First-principles data

[PBEsol] KAgNa2Ti2O6 in C2, No. 5 (remark: doubtful: the cell and its end members may not have kept one structure): energy of mixing from KNaTiO3 and AgNaTiO3 in the C2/c structure = 4.669 meV/atom